Calculated properties

Compound & Case & Functional & Remark & Work function of the uncoated surface [eV] \\
\hline
clean Ru(10-10) & ordered monolayer of the phosphonic acid C4H11O3P (R-PO(OH)2 → RPO3H* + ½ H2, R = butyl), 4.36 molecules per nm², 1 per cell & optB88-vdW on rev-vdW-DF2 geometries & not checked against measurements; noisy by about 0.05 eV & 5.04 \\